With B2GP-PLYP-D3(BJ)//ωB97X-D3(BJ), we obtain for the gas-phase dissociative electron attachment e⁻ + nHexNH2 → CH3CH2CH2CH2CH2CHNH2⁻ + H (parent molecule: hexylamine) (remark: not checked against measurements) a thermochemical threshold E_th(0 K) of 4.14 eV.
With r2SCAN+rVV10//rev-vdW-DF2, we obtain for the loss of one I atom from adsorbed MoI2 to the Mo(110) surface, leaving MoI* and I* (remark: this method puts whole depositions too far uphill; a bond is so stretched that an adsorbate may be little more than its pieces) a reaction energy E_rxn, non-interacting separate adsorbates of -0.08 eV.
With DFT-r2SCAN, we obtain for one N atom replacing one O atom in amorphous In-Ga oxide (In:Ga atomic ratio 3:1) (where the host O had bonds of 2.01 Å to Ga and 2.07, 2.08 and 2.28 Å to In, Fermi level at the bottom of the conduction band, with respect to 1/2 N2 and 1/2 O2) (remark: a learned potential made the glass; not checked against measurements, and a related check on crystals missed; one site in one model) an energy required to form the defect in charge state +1 of 5.02 eV and an energy required to form the defect in charge state -1 of 4.17 eV.
Calculations on an In atom (bonded to 6 O; 3.56 Å from the defect) at an O vacancy holding two H (charge +2; as one H on metal and a hydroxyl; the missing O was bonded to 4 In; nearest metals In at 1.9 Å, In at 2.2 Å, In at 2.3 Å, In at 2.5 Å and In at 3.7 Å) in amorphous In2O3 with LAK on r2SCAN geometries (remark: such values missed their lab check, which had only other elements; a learned potential made the glass) yield a ¹¹⁵In quadrupolar coupling constant C_Q of 138 MHz.
With DFT-HSE06, we obtain for NiPd2Te2 (Ibam) (r2SCAN structure, axes c < a < b) a ballistic-limit conductance per cross-sectional area, current crossing the (111) plane of 0.422 ×10¹⁵ S/m².
With RPBE//rev-vdW-DF2, we obtain for the loss of one Cl atom from adsorbed Si2Cl6 to the Ni/Si-terminated NiSi(111) surface, leaving SiCl2SiCl3* and Cl* (remark: not checked against measurements) a reaction energy E_rxn, non-interacting separate adsorbates of -1.28 eV.
Calculations on SiH2(NHtBu)2 adsorbed on bare Cu(111) (molecular adsorption, coverage 0.67 nm⁻²) with rev-vdW-DF2 (remark: the same calculation in r2SCAN+rVV10 missed its lab check) yield an adsorption energy (negative if bound) of -1.23 eV.
With DFT-HSE06, we obtain for Ag2BiO3 (Pnna) (r2SCAN structure, axes a < b < c) (remark: its Fermi surface is small, so slight doping could change this greatly) a ballistic-limit conductance per cross-sectional area, current crossing the (001) plane of 0.0197 ×10¹⁵ S/m², a ballistic-limit conductance per cross-sectional area, current crossing the (100) plane of 0.0229 ×10¹⁵ S/m², a ballistic-limit conductance per cross-sectional area, current crossing the (010) plane of 0.0489 ×10¹⁵ S/m², a ballistic-limit conductance per cross-sectional area, current crossing the (110) plane of 0.0357 ×10¹⁵ S/m², a ballistic-limit conductance per cross-sectional area, current crossing the (101) plane of 0.0243 ×10¹⁵ S/m² and a ballistic-limit conductance per cross-sectional area, current crossing the (011) plane of 0.0430 ×10¹⁵ S/m².